First-principles data

gaseous SrBr⁺, singlet, cation of: strontium monobromide by ωB97X-D3(BJ) -> E_ZPE 0.018 eV, harmonic frequency 290 cm⁻¹
Al(N(CH3)2)3 + ScCl3 → Al(N(CH3)2)3Cl + ScCl2 (all species adsorbed, Al3Sc(111), Al/Sc termination) by rev-vdW-DF2 -> d(Sc–Cl) at the transition state for the bond being cleaved 4.26 angstrom, Al-Cl bond length in the transition state (forming bond) 2.73 angstrom, magnitude of the TS imaginary frequency with the slab atoms held fixed 70 cm⁻¹, q_Bader(ads) at the TS -1.16 e, ΔE_ZPE‡ for the forward reaction 0.03 eV
1st TS of Ga-N scission in GaN wet etching (etchant H3PO4, water solvent, cluster model GaCl2(H2O)-NH2), 3 further explicit waters, etchant at 1 mol/L, a path on which the metal first binds the new group; at this point: Ga-O forms by B3LYP-D4/C-PCM -> gallium–nitrogen separation along the bond to the leaving group 1.983 angstrom, magnitude of the imaginary wavenumber 81 cm⁻¹, Ga-O distance (forming bond) 2.611 angstrom, bond angle between the attacking and departing groups 71 °
surface step NH3* + Br* ⟶ NH2* + HBr* on Al3Ta(110) terminated by Al by harmonic transition-state theory on optB88-vdW//rev-vdW-DF2 (remark: the same calculation in rev-vdW-DF2 missed its lab check on barriers; a lower minimum lies just before the saddle) -> log₁₀(k1/s⁻¹), forward step, per site with θ = 1 for each adsorbed reactant, T = 200 °C -1.6, log₁₀(k1/s⁻¹), forward step, per site with θ = 1 for each adsorbed reactant, T = 300 °C 0.7, log₁₀(k1/s⁻¹), forward step, per site with θ = 1 for each adsorbed reactant, T = 400 °C 2.4
TiN (100), bare, reaction MoO2Cl2 → MoO2Cl2* (between the inhibitors) at a full inhibitor layer of aniline (bound by aniline → C6H6N* + ½ H2; 4.5 per nm²), lateral cell area 1.78 nm², under 10 Pa of gas by transition-state theory on optB88-vdW//r²SCAN+rVV10 (remark: not checked against measurements; from a constrained structure, not a true saddle; its electronic state is in doubt; the top may be a constrained point on the way into the layer; with estimated vibrations) -> common logarithm of the net per-site reaction rate in s⁻¹ at 250 °C, competition from other reactions ignored -8.4, common logarithm of the net per-site reaction rate in s⁻¹ at 400 °C, competition from other reactions ignored -6.6, common logarithm of the net per-site reaction rate in s⁻¹ at 550 °C, competition from other reactions ignored -5.4
solution-phase oxidation by HO2⁻ of the Ge–Si linkage in GeH2(SiH3)–SiH3 (a cluster mimicking SiGe, with water as solvent), 1 M etchant, +3 explicit H2O, multi-step oxidation by ωB97M-V/C-PCM//B3LYP-D4 (remark: this method missed its lab check; ωB97M-V's barriers for Ge and SiGe are far above those from measured etch rates) -> Gibbs free energy barrier at 25 °C (largest rise from the reactants or any preceding minimum) 37.3 kJ mol⁻¹, log₁₀(k_TST/s⁻¹) per bond (25 °C, [etchant] = 1 M) 6.3
a-Al2O3 (7.2 OH/nm²), reaction [CH3O3S]* + MoCl5 → Cl* + [CH3O3S]MoCl4 at a full inhibitor layer of methanesulfonic acid (bound by MeSO3H + OH* → CH3SO3* + H2O; 3.6 per nm²), lateral cell area 1.11 nm², under 10 Pa of gas by transition-state theory on rev-vdW-DF2//r²SCAN+rVV10 (remark: not checked against measurements; from a constrained structure, not a true saddle; in the adsorbed product the ligand only bridges to the surface; one patch of a glass that a learned potential made; the slab has a lower form; the true top may be higher; with estimated vibrations) -> log10 of the reverse rate constant in s⁻¹ at 400 °C 6.7
the gas-phase dissociative ionization e⁻ + InF2(NH2) → InF(NH2)⁺ + F + 2 e⁻ by PBE0-D3(BJ)//ωB97X-D3(BJ) (remark: not checked against measurements) -> thermodynamic threshold energy at 0 K 12.21 eV
O_i in a-Ga-Zn-O (Ga:Zn = 5:1), peroxide dumbbell when relaxed at charge 0, O–Ga 2.00 Å and O–Zn 2.32 Å at one end, O–Ga 1.89/1.93 Å at the other by r2SCAN meta-GGA (remark: a learned potential made the glass; not checked against measurements, and a related check on crystals missed; one site in one model) -> (0/−2) transition level above the valence band 0.71 eV
aqueous Si-N acid hydrolysis of Si(NH2)F2-NHSiH3 (SiN cluster model) with H3O⁺, extra explicit waters: 3, etchant: 1 M, mechanism: associative by ωB97M-V/C-PCM//B3LYP-D4 (remark: this method missed its lab check; probably overstates the barrier, as another protonated group would leave first; ωB97M-V's Si-N barriers are far below those from measured etch rates) -> Gibbs free energy barrier at 25 °C (largest rise from the reactants or any preceding minimum) 45.7 kJ mol⁻¹, log₁₀(k_TST/s⁻¹) per bond (25 °C, [etchant] = 1 M) 4.8
GeAsSe (Pnna), F on Se's site by r²SCAN+rVV10 with HSE06 band edges (remark: a charge may not be stable; this method missed its lab check) -> (+1/0) donor level above the valence band 1.17 eV, (+1/0) donor level below the conduction band 1.10 eV, (0/−1) acceptor level above the valence band 1.21 eV, (0/−1) acceptor level below the conduction band 1.06 eV
NiAs-type IrSn, grain-boundary-free, perfectly rough surfaces (p = 0), orientationally averaged by r²SCAN+SOC + a Boltzmann size-effect model (remark: not checked against measurements; its bulk resistivity comes from a calculation that missed its lab check) -> thin-film resistivity at 295 K and 5 nm thickness 25.5 μΩ-cm, thin-film resistivity at 295 K and 10 nm thickness 19.6 μΩ-cm, thin-film resistivity at 295 K and 20 nm thickness 16.5 μΩ-cm, thin-film resistivity at 295 K and 50 nm thickness 14.6 μΩ-cm